Computed values

Compound, Case, Method, Remark, Result
aminated monoclinic HfO2(001) with surface densities of 3.8 bridging NH2/nm² and 3.8 bridging OH/nm², "gain peak (mostly the N-H stretch of weakly hydrogen-bonded NH bonded to two Hf and Si) in the infrared difference spectrum (after less before, reacting groups only, field normal to the surface, 20 cm-1 line width) of the step N-H* + SiMe3(NMe2) → N-SiMe3* + HNMe2, cell covering 1.1 square nanometres", r²SCAN+rVV10, such values missed their lab check in r2SCAN+rVV10; the product may have lower forms, harmonic vibrational frequency 3393 cm-1
"hydroxylated α-Al2O3(0001), with 15.3 bridging OH per nm²", "band of the bend of OH bonded to two Al and Zn (mixed with the bend of OH bonded to two Al; the highest in wavenumber of 3 such; one mode per cell) at the reacting site after the step O-SiMe3* + ZnEt2 → O-ZnEt* + SiMe3Et (earlier: SiMe3(NMe2) binds at O-H and loses NMe2 as HNMe2), 1.4 nm² cell", DFT (PBEsol), such values missed their lab check in r2SCAN+rVV10; another conformer than in r2SCAN+rVV10; the product may have lower forms, harmonic vibrational frequency 1105 cm-1
amorphous SiO2 with 4.1 OH/nm², "band of the antisymmetric Si-C stretch of CH3 bonded to Si (mixed with the skeletal bend at Si bonded to two C and two O; rock of CH3 bonded to Si; one mode per cell) at the reacting site after the step O-H* + SiMe3(OMe) → O-SiMe2(OMe)* + CH4, cell covering 1.5 square nanometres", r²SCAN+rVV10, "such values missed their lab check in r2SCAN+rVV10; one small patch, and a learned potential made the glass; the product may have lower forms", harmonic vibrational frequency 823 cm-1; harmonic frequency of the deuterated isotopologue (D replacing H) 740 cm-1
Si(100)-(2×1):H with one H bonded to each Si of every dimer, "band of the symmetric Ru-C stretch of CH bonded to two C and Ru (mixed with the motion of the slab's own bonds; one mode per cell) at the reacting site after the step Si-H* + Ru(EtCp)(dmpd) → Si-Ru(EtCp)* + Hdmpd (dmpd = 2,4-dimethylpentadienyl), cell covering 1.2 square nanometres", rev-vdW-DF2, "the product may have lower forms; less sure, as it couples to atoms that were held", harmonic vibrational frequency 402 cm-1